Computed values

Q: What does r²SCAN-L give for bcc vanadium metal(111) (d_slab = 7.7 Å) (remark: doubtful: it includes the strain energy of another functional's geometry)?
A: The surface energy is 2.83 J/m2.
Measurements on V (bcc, Im-3m) find a mean surface energy of 2.5 J/m².

Q: What does DFT-r2SCAN give for Li6TaNbO8 (Pm)?
A: The energy of formation is -2.69 eV/atom.

Q: What does SCAN+rVV10 give for delta′-dititanium nitride (I41/amd, tetragonal)?
A: The density of states within about 0.4 eV of the Fermi level is 0.452 states/eV per atom.

Task: estimate the DFT-PBEsol result for Sc_Nb (site 1 of 3) in Nb5Ru (C2/m, monoclinic) (1-in-20 replacement).
Answer: density of states within about 0.4 eV of the Fermi level 0.869 states/eV per atom